Calculated properties

F at the Σ19 (116)[1-10] symmetric tilt grain boundary in bcc W, most stable interstitial site, one solute atom per 0.62 nm²; r²SCAN (remark: this method missed its lab check); segregation energy relative to a substitutional site in bulk W (negative = favorable segregation) -3.92 eV
a bilayer of ZrSSe (S-Zr-Se from the bottom) on ZrS2 sliding from AbC AcB to AbC BaC stacking, sites lettered from the bottom, anions in capitals, strained to a common lattice; rev-vdW-DF2 (remark: not checked against measurements); lattice constant 3.685 Å; shift in the vacuum electrostatic potential step, Δ(V$_{above}$ − V$_{below}$) -68.0 mV; half the magnitude of the change in 2D out-of-plane polarization on switching 0.301 pC/m
gaseous InMe3, name: trimethylindium (TMIn); G0W0@ωB97X-D3(BJ)//ωB97X-D3(BJ) (remark: not checked against measurements); binding energy of the occupied level numbered 2 from the HOMO, degenerate sets counted once 12.9 eV; binding energy of the occupied level numbered 3 from the HOMO, degenerate sets counted once 13.6 eV; binding energy of the occupied level numbered 4 from the HOMO, degenerate sets counted once 21.4 eV; binding energy of the occupied level numbered 5 from the HOMO, degenerate sets counted once 23.8 eV; binding energy of the occupied level numbered 6 from the HOMO, degenerate sets counted once 23.8 eV
gaseous Nb(vinyl)F4, name: tetrafluoro(vinyl)niobium; CCSD(T)//ωB97X-D3(BJ) (remark: not checked against measurements); vertical ionization energy 11.28 eV; adiabatic ionization potential 9.85 eV; vertical electron affinity 1.13 eV; EA_ad 1.79 eV; anion vertical detachment energy 2.30 eV
surface reaction Al(N(CH$_{3}$)$_{2}$)(C5H4C2H5)(ad) → Al(N(CH$_{3}$)$_{2}$)(ad) + C5H4C2H5(ad) on Al/Ir-terminated IrAl (110); harmonic transition-state theory on optB88-vdW//rev-vdW-DF2 (remark: the same calculation in rev-vdW-DF2 missed its lab check on barriers; an adsorbate's ring lies on the surface, and has nearly left its metal); log10(k$_{f}$/s⁻¹) at 200 °C 9.7; log10(k$_{f}$/s⁻¹) at 300 °C 10.4; log10(k$_{f}$/s⁻¹) at 400 °C 10.8
bare cubic TaN(100), distorted, N atom (bonded to 2 C and Si) of intact adsorbed SiH(NMe2)3, coverage 0.65 per nm²; r2SCAN ΔSCF on r2SCAN+rVV10 geometries (remark: its lab check passed, but had no case like this; the thin slab distorts; the surface is metastable, as it has a lower form; the slab is probably too thin, so it may be 0.4 eV off; the hole is probably overscreened in this small cell); N 1s BE (vs. E$_{F}$, one-point calibration to experiment) 399.44 eV; ΔE$_{B}$(N 1s) relative to the substrate line 1.02 eV; final-state contribution to the N 1s core-level shift relative to the substrate peak 2.07 eV
Ir atom inserted into amorphous Na$_{2}$Si$_{2}$O$_{5}$, charge state 0, averaged over cells; r²SCAN (remark: a learned potential made the glass); QTAIM charge of Ir at the transition state of migration -0.23 e; total magnetisation at the diffusion saddle point 1 Bohr magnetons; minimum Ir–neighbour separation at the saddle point of the migration path 2.00 Å; strain energy of the glass at the transition state of migration 3.04 eV
CdTe, point defect Re$_\text{Cd}$, spin-polarized, total moment 0 μB at charge state +1 and 1 μB at charge state 0, not the lowest-energy structure but a metastable one at charge state 0; HISS (remark: a lower electronic state was found; such barriers missed their lab check, and real ones can be far lower); electron capture barrier from Marcus theory (initial charge state +1) 0.04 eV; classical hole capture barrier at charge 0 from the configuration coordinate diagram 1.13 eV; Marcus barrier for hole capture in charge state 0 1.14 eV
amorphous Ga-Zn-O with Ga:Zn = 1:1, O atom (bonded to 2 Ga and 1 Zn; 3.18 Å from the defect) at an O vacancy holding one H (charge +1; as H on metal; the missing O was bonded to 1 Ga and 3 Zn; nearest metals Zn at 1.7 Å, Zn at 2.0 Å, Ga at 2.1 Å, Zn at 2.9 Å and Ga at 3.4 Å); HSE06 on r2SCAN geometries (remark: such values missed their lab check; a learned potential made the glass); ¹⁷O quadrupole coupling constant (C_Q) 5.56 MHz
amorphous Ga-Zn-O with Ga:Zn = 1:2, O atom (bonded to 2 Ga and 1 Zn; 3.83 Å from the defect) at interstitial H (charge -1; as a hydroxyl; nearest metals Zn at 2.3 Å, Zn at 2.4 Å, Zn at 2.6 Å, Zn at 2.7 Å and Ga at 3.0 Å); LAK on r2SCAN geometries (remark: such values missed their lab check; a learned potential made the glass; metals trap two of the electrons, and in HSE06 such forms are almost never as stable as charge +1; includes a lasting rearrangement of the glass); ¹⁷O quadrupole coupling constant (C_Q) 4.73 MHz
gas-phase EI fragmentation pathway CrOCl$_{4}$ + e⁻ → CrCl$_{4}$ + O⁺ + 2e⁻; CCSD(T)//ωB97X-D3(BJ) (remark: not checked against measurements; some of this molecule's thresholds have a large triples correction); thermodynamic threshold energy at 0 K 15.84 eV
CoCp2 adsorbed on Co/Si-terminated CoSi(100) precovered with 2.6 N(CH3)2 per nm², 1.56 nm² cell; rev-vdW-DF2 (remark: this method missed its lab check on clean surfaces); E$_{ad}$ (negative = bound) -1.00 eV; ΔΔE_ads vs. clean surface (positive = weaker binding) 0.40 eV
cubic Y$_{2}$O$_{3}$, V$_\text{Y}$–F$_\text{O}$ complex, charge -1, spin 1/2, on the Y site with 6 O at a mean 2.28 Å, about C1 symmetry, nucleus: O with 3 Y at 2.15 to 2.21 Å, 3.19 Å from the atom with the most spin; HSE06 (remark: this charge is never the stable one); a$_{iso}$(¹⁷O) -3.21 MHz; anisotropic ¹⁷O hyperfine coupling constant b (A∥ = a + 2b) -3.94 MHz; ¹⁷O quadrupole coupling constant -1.38 MHz; η 0.15; integrated spin magnetization in the atom's Voronoi volume 0.022 electrons; PAW-sphere s spin population of the atom 0.001 electrons
MgO, Ti$_\text{Mg}$–Al$_\text{Mg}$ complex, charge 0, spin 3/2, about C2v symmetry, nucleus: O with 5 Mg at 2.00 to 2.10 Å and 1 Ti at 2.23 Å, 2.23 Å from the atom with the most spin, mean of 2 alike, the higher in isotropic coupling's size of 2 such; HSE06; ¹⁷O HFC principal value A$_{ii}$ (lowest in magnitude) -1.02 MHz; intermediate-magnitude principal value of the ¹⁷O hyperfine tensor -4.72 MHz; ¹⁷O A-tensor eigenvalue of largest magnitude -4.85 MHz; core spin-polarisation contribution to A$_{iso}$(¹⁷O) 0.99 MHz
ZnTe (F-43m) at 6.25% Al occupancy of the Zn site (1.1×10²¹ Al atoms per cm³), periodic dopant array, charge state q = 0, cell fixed to the undoped r2SCAN+rVV10 lattice, no SOC; TASK on r2SCAN geometries (remark: not checked against measurements); band velocity at E$_{F}$ normalised to the undoped value after correction for band folding by the dopant array 1; fraction of spectral weight remaining in the unfolded band at the Fermi surface (FS) 94 %; Al-projected weight of the band at E$_{F}$ 6.8 %; band weight on replaced host atom (undoped, at FS) 3.3 %
the gas-phase reaction CH2CHNCCH2 → CH2CN + CH2CH; RPBE//PBE0-D3(BJ) (remark: not checked against measurements); reaction enthalpy at 298 K 260.7 kJ/mol
wurtzite GaN [P63mc], Be on Ga's site next to interstitial F, in its lowest form at each charge; HSE06 (remark: not checked against measurements); (0/-1) charge transition level above the VBM at -1.5% hydrostatic volume change 1.694 eV; (0/-1) charge transition level above the VBM at +1.5% hydrostatic volume change 1.642 eV; defect level E(0/-1) − E$_{v}$, (001) biaxial strain of -2% 1.139 eV; (0/-1) charge transition level above the VBM at -1% strain under uniaxial stress along [100], most favorable defect orientation 1.626 eV; (0/-1) charge transition level above the VBM at +1% strain under uniaxial stress along [100], most favorable defect orientation 1.746 eV
H-terminated Si(100)-(2×1) (one H per dimer atom), band of the Si-H stretch of SiH bonded to three Si (the higher in wavenumber of 2 such; 2 modes per cell) at the reacting site after the step Si-H* + Mo(NtBu)2(NMe2)2 → Si-Mo(NtBu)2(NMe2)* + HNMe2, 1.2 nm² per periodic cell; rev-vdW-DF2 (remark: not checked against measurements; the product may have lower forms); out-of-plane IR intensity per cell 16 km/mol
post-reactive complex for In(C$_{2}$H$_{5}$)$_{2}$(CH$_{3}$) + Zn(C$_{2}$H$_{5}$)$_{2}$ → In(C$_{2}$H$_{5}$)$_{3}$ + Zn(C$_{2}$H$_{5}$)(CH$_{3}$) (ligand exchange, gas phase), spin multiplicity 1; ωB97X-D3(BJ); d(In–C) for the bond broken by the reaction 2.75 Å; Mayer bond order of the reaction's scissile In–C bond 0.12; d(Zn–C) for the bond broken by the reaction 3.08 Å; Mayer bond order of the reaction's scissile Zn–C bond 0.05; d(In–C) for the bond formed by the reaction 2.18 Å; Mayer bond order of the In–C bond formed in the reaction 0.96
amorphous Ga-Zn-O with Ga:Zn = 1:5, Zn atom (bonded to 4 O; 2.72 Å from the defect) at an O vacancy (charge 0; the missing O was bonded to 1 Ga and 2 Zn; nearest metals Zn at 1.6 Å, Zn at 1.6 Å, Ga at 2.4 Å, Zn at 2.7 Å and Zn at 2.8 Å); LAK on r2SCAN geometries (remark: such values missed their lab check; a learned potential made the glass); ⁶⁷Zn quadrupolar coupling constant C_Q -16.3 MHz
baddeleyite-type HfO$_{2}$, V$_\text{O}$–Ca$_\text{Hf}$ complex, O site in a shell of 3 Hf, mean radius 2.08 Å, charge states -1 and -2 with net moments of 1 μB and 0 μB respectively, the -2 state being metastable; HSE06 (remark: the host also self-traps holes; such values missed their lab check); free-to-bound emission linewidth at 0 K (hole capture in charge state -2) 0.49 eV
amorphous In-Zn-O with In:Zn = 2:1, O atom (of a hydroxyl; neighbours In at 2.22 Å (which has 6 O), In at 2.25 Å (6 O), In at 2.37 Å (6 O); H at 0.983 Å; 0.98 Å from the defect) at interstitial H (charge +1; as a hydroxyl; nearest metals In at 2.7 Å, In at 2.8 Å, Zn at 2.8 Å, In at 2.9 Å and In at 3.1 Å), 1 eV line broadening, absolute energy scale set by the measured peak of ZnO; r2SCAN with a full core hole (remark: such values missed their lab check; a learned potential made the glass); O K-edge absorption threshold (taken at a cross-section of 0.25 Mb) 533.58 eV; O K-edge XAS centroid (528–548 eV) 539.17 eV; E$_{peak}$ (O K-edge XAS, peak 1 of 2) 535.5 eV; O K-edge photoabsorption peak location (no. 2 of 2) 538.5 eV
CH$_{3}$CCH$_{3}$* → CH$_{3}$CCH$_{2}$* + H* step on the (001) face of Al/Cu-terminated η2-CuAl, indexed with b < c < a; optB88-vdW//rev-vdW-DF2 (remark: the same calculation in rev-vdW-DF2 missed its lab check); forward activation barrier from the adsorbed reactant 1.06 eV
t-ZrO$_{2}$:Eu (P42/nmc) with 12.5% Eu on the cation sublattice and 3.12% charge-compensating V_O on the O sublattice, unstressed, disorder represented by a single Zr$_{28}$Eu$_{4}$O$_{62}$ quasirandom cell; LDA (remark: the same calculation in r2SCAN+rVV10 missed its lab check; the cell is held, and may deform if free); tr(ε^S)/3 (static, relative) 35.6; lowest eigenvalue of the clamped static dielectric tensor 27.6; intermediate principal component of the static permittivity tensor (clamped) 37.0; largest principal static dielectric constant at fixed strain 42.2